Simulation summary

When the (11-20) face of O3-NaCoO2 in R-3m (4.4 Å film) is calculated with MACE-MPA-0 (machine-learned potential), the surface energy per unit area is 0.91 J m⁻². We ran LDA on the (010) face of PdAuSn8 in C222 (5.8 Å film) (remark: doubtful: it includes the strain energy of another functional's geometry) and found that its surface energy per unit area is 0.52 J m⁻². When the (001) face of PdSe2 in Pa-3 (9.4 Å film) is calculated with rev-vdW-DF2 (remark: doubtful: it includes the strain energy of another functional's geometry), the surface energy per unit area is 0.48 J m⁻². We ran PBE on the (010) face of FeSb2 in Pnnm (16.3 Å film) and found that its surface energy per unit area is 0.92 J m⁻².